Simulation summary

When the reaction Si-O + HF → Si-F + H-O of one molecule with one Si-O bond in compacted SiO$_{2}$ glass (one 1.63 Å bond taken as typical, in a 131° Si–O–Si linkage with 4 O on the attacked Si and 2 Si on the leaving-group O, once the product has formed) is calculated with r²SCAN+rVV10 (remark: the glass is a bond-switching model), the QTAIM charge of the attacked Si center is 3.28 e, the QTAIM charge of the leaving O atom is -1.49 e, the Bader charge of the molecule-derived F is -0.85 e and the Bader charge q(H) of the transferred atom is 0.68 e.